Simulation summary

optB88-vdW//rev-vdW-DF2 gives the bond scission of adsorbed AlH2Cl that gives AlH2* and Cl* on copper (111) (remark: the same calculation in rev-vdW-DF2 missed its lab check) an activation energy from the adsorbed reactant of 0.49 eV and an ETS − E(gas-phase reactant) of -1.04 eV. ωB97M-V//ωB97X-D3(BJ) predicts that gaseous Sc(OH) (name: hydroxoscandium) (remark: spin-contaminated; not a one-electron transition, so may not be a spectrum's first strong band) has an energy of the relaxed cation relative to the cation at the neutral geometry of 0.00 eV. rev-vdW-DF2 gives the step in which adsorbed AlH3Cl and adsorbed RuCl3 react to give adsorbed RuHCl3 and adsorbed AlH2Cl on Al-terminated RuAl(100) (remark: this method missed its lab check; a bond is so stretched that an adsorbate may be little more than its pieces; the barrier may be far too high, as the path may not begin at the reactant's lowest pose; no saddle was found on the path) a barrier along the proposed path, relative to the separately adsorbed reactants of 0.82 eV. r²SCAN+rVV10 predicts that the reaction Si-H* + MoO2Cl2 → Si-MoO2Cl* + HCl on H/4H-SiC(0001) (one H on every first-layer Si) (surface cell area 0.98 nm²) (remark: this method missed its lab check on barriers; a lower path may exist; on the hexagonally stacked one of this polytype's two terraces) has an activation barrier relative to the adsorbed state of 2.64 eV and an energy of the transition state with respect to the separated reactants of 2.34 eV. PBEsol on r²SCAN geometries predicts that slip by 1/3[-12-10] on (10-10) in CdS (space group P63mc) (between atomic planes 2.36 Å apart, under 2% compressive biaxial strain in the plane) (remark: not checked against measurements) has a γus (normal relaxation only) of 467 mJ/m². HSE06 ΔSCF predicts that a Si atom (bonded to 3 O at 1.63 to 1.65 Å and 1 Si at 2.41 Å; 1.4 Å from the defect's centre; 1.4 Å into the amorphous SiO2 from the SiO2/HfO2 interface nearest the channel's upper face) at an O vacancy (charge 0; 2.7 Å into the amorphous SiO2 from the SiO2/HfO2 interface nearest the channel's upper face) in a stack of HfO2/SiO2/Si(001) (remark: atoms' shifts narrowly missed their lab check; one small model of the interface; the frozen core made Si's shifts 12% too large in test molecules) has a Si 2p core-level shift relative to the same atom in the defect-free structure of -0.68 eV. HSE06 gives a vacant oxygen site adjacent to a chlorine atom occupying an oxygen lattice site in alpha-Al2O3 (at the global minimum of its migration energy profile) (remark: a rival form or path lies close; the pair may not be bound; not checked against measurements) an algebraically smallest eigenvalue of Pij, the elastic dipole tensor, in the +3 charge state with EF at the valence-band edge (positive if the crystal expands) of 12.1 eV, an intermediate principal double-force moment of the defect (elastic dipole, positive = expansive), charge +3, Fermi level at the top of the valence band of 18.6 eV and a highest principal component of the elastic dipole tensor, P_max (charge state +3, Fermi level at the valence band maximum, positive for expansion of the host) of 52.2 eV. a collision-limit estimate on CCSD(T)//PBE0-D3(BJ) gives the gas-phase reaction AlCl(OH)2 → Al(OH)2 + Cl (remark: not checked against measurements) an upper-limit estimate of log10(k∞ / s⁻¹) at T = 200 °C of -37.9, an upper-limit estimate of log10(k∞ / s⁻¹) at T = 300 °C of -28.4 and an upper-limit estimate of log10(k∞ / s⁻¹) at T = 400 °C of -21.8. r²SCAN-D4//ωB97X-D3(BJ) gives the gas-phase dissociative electron attachment e⁻ + InCl2(NC4H8) → InCl(NC4H8) + Cl⁻ (ligand: pyrrolidino) (remark: not checked against measurements) a thermodynamic threshold energy at 0 K of -0.08 eV. harmonic transition-state theory on RPBE//rev-vdW-DF2 gives the reaction Al(CH3CH(CH2)CH3)2* + TiBr4* → Al(CH3CH(CH2)CH3)2Br* + TiBr3* on Al-terminated γ-TiAl(110) (remark: may include the slab's own magnetism; the program warned about an electronic state; close to its periodic image, so may depend on the cell's size) a log10 of the reverse rate coefficient in s⁻¹ per surface site at 300 °C, for unit coverages of the reacting species of 10.3. one-shot HSE06 on r²SCAN+rVV10 orbitals and geometries gives a freestanding (001)-oriented ZrO2 thin film 6 cation layers thick, cut from the ferroelectric orthorhombic Pca2_1 phase (polar axis along c, uptake of 1 HF per face per 27 Å² cell, face polarity as cut) (remark: not checked against measurements; the film left that phase as it relaxed, and what it became depends on the search; sensitive to the arrangement of H; the k-mesh can miss a band edge) an ionisation energy of the positively polarised face of 8.30 eV, an IP (P⁻ surface) of 8.50 eV, an EA of the positively polarized surface of 2.75 eV, an electron affinity of the negative polar surface of 2.95 eV and a calculated electronic band gap (counting any surface states) of 5.5 eV. transition-state theory on ωB97M-V//r²SCAN+rVV10 gives the reaction N-H* + SiHCl3 → N-SiHCl2* + HCl on a-Si3N4 surface bearing 4.3 NH2 groups and 4.3 NH groups per nm² (1.16 nm² supercell, gas pressure 10 Pa) (remark: r2SCAN+rVV10 missed its lab check on sticking probabilities; its edge-sharing tetrahedra may be unusually reactive; one patch of a glass that a learned potential made; the slab has a lower form) a log10 of the reaction probability per surface collision at 250 °C of -2.3. a mean-field microkinetic model on r²SCAN+rVV10//rev-vdW-DF2 (worse than guessing on published processes) predicts that three-step thermal ALD of NiAl with Ni(CH2CHCH2)2, Al(CH3)3 and H2 pulses, in that order, on NiAl(110) with mixed Al–Ni termination (doses: 10 Pa for 2 s then 100 Pa for 10 s then 100 Pa for 10 s, with 5 s purges) (remark: this model missed its lab check; growth from the precursor alone may be false; the model has no sink for the precursor's carbon, so any that stays limits growth; self-limited growth, with solid C favoured) has a net GPC (Al, 200 °C) of 1.5 atoms/nm², a net GPC (Ni, 200 °C) of 1.5 atoms/nm², a net GPC (Al, 300 °C) of 2.4 atoms/nm² and a net GPC (Ni, 300 °C) of 1.9 atoms/nm². PBE0-D3(BJ)//ωB97X-D3(BJ) gives the gas-phase dissociative ionization e⁻ + MoCp(CO)2 → Mo(CO)2 + Cp⁺ + 2 e⁻ (remark: not checked against measurements; a ground state's spin is unsure) a thermodynamic threshold energy at 0 K of 12.56 eV. ωB97M-V//ωB97X-D3(BJ) predicts that the gas-phase dissociation GeCl(OEt)⁻ → GeCl + OEt⁻ (remark: not checked against measurements) has a dissociation energy at 0 K of 3.09 eV. r²SCAN-D4//ωB97X-D3(BJ) gives Pd(CO)4(g) dissociating to Pd(CO)3(g) and CO(g) (remark: not checked against measurements) a bond dissociation energy (BDE) at 0 K of 0.59 eV. r²SCAN predicts that a scandium atom occupying an aluminum lattice site in 2H-AlN (q = 0) (remark: such values missed their lab check) has an initial-state N 1s BE shift vs. the perfect crystal (avg. of 3 atoms, 2.0 Å from defect center) of -0.26 eV, an initial-state N 1s core-level binding energy shift relative to the pristine crystal for an atom 2.1 Å from the defect center of -0.11 eV, an initial-state N 1s core-level binding energy shift relative to the pristine crystal for an atom 3.0 Å from the defect center of 0.29 eV and an initial-state N 1s BE shift vs. the perfect crystal (avg. of 2 atoms, 3.6 Å from defect center) of 0.08 eV. optB88-vdW//rev-vdW-DF2 predicts that OSiO on the Al-terminated (110) surface of Al3Ta (remark: the same calculation in rev-vdW-DF2 missed its lab check) has a ΔE_form with H2O, SiH4 and H2 gases as the energy reference of -3.20 eV. r²SCAN ΔSCF on HSE06 geometries predicts that a C atom (bonded to 4 Si at 1.88 to 1.98 Å; 2.0 Å from the defect's centre; 1.3 Å into the 4H-SiC from the interface at the Si face (0001) of 4H-SiC) at a Si dangling bond (backed by three C) (charge -1; 0.5 Å into the 4H-SiC from the interface at the Si face (0001) of 4H-SiC) in a stack of SiO2 on the polar faces of 4H-SiC (model 2) (remark: atoms' shifts narrowly missed their lab check; one small model of the interface) has an EB(C 1s) − ⟨EB⟩(C 1s inside defect-free 4H-SiC) of -0.64 eV. ωB97M-V//ωB97X-D3(BJ) (ωB97X-V for some structures) gives the reactant complex of the gas-phase addition RuOF4 + H2O → Ru(OH)2F4 (singlet) (remark: not checked against measurements) a H − H(separated reactants) at 298 K of -49.9 kJ/mol. r²SCAN+rVV10 with HSE06 band edges gives an interstitial nitrogen atom in 2H-WS2 (atoms exchanged with reservoirs of the pure elements) (remark: a lower state may be missing; not checked against measurements) a defect formation energy at mid-gap of 2.49 eV and a favored charge state for the Fermi level at the gap center of -1 e. r²SCAN+rVV10//rev-vdW-DF2 gives the elementary step CH3Cl* → CH3* + Cl* on β-Mo2N(001) (Mo/N termination) (remark: not checked against measurements) a reaction energy with each species adsorbed separately of -2.07 eV. HSE06 gives an iron atom occupying a hafnium lattice site in monoclinic HfO2 (space group P21/c) (charge +2, spin 3, about C1 symmetry, nucleus: O with 1 Fe at 1.80 Å and 2 Hf at 2.16 to 2.18 Å, 1.8 Å from the atom with the most spin) (remark: a lower, rearranged state exists) an isotropic part of the ¹⁷O hyperfine tensor of -5.16 MHz, an A_dip(¹⁷O) (A∥ = A_iso + 2A_dip) of -3.51 MHz, a quadrupolar coupling constant χ of oxygen-17 of -5.10 MHz, a ηQ of 0.23, a local spin population from Voronoi analysis of 0.131 electrons and a local s-channel spin population (PAW-sphere projection) of 0.004 electrons. r²SCAN+rVV10 predicts that one Xe atom in densified SiO2 glass (saddle-point configuration at one amorphous cell's Si9O9 ring bottleneck, nearest atom 1.83 Å from the center in the gas-free matrix, minimum penetrant–matrix distance Xe–O 2.68 Å) (remark: the glass is a bond-switching model) has a QTAIM charge of Xe of 0.08 e, a maximum displacement magnitude among the glass matrix atoms of 0.98 angstrom and a strain energy of the glass network of 3.31 eV.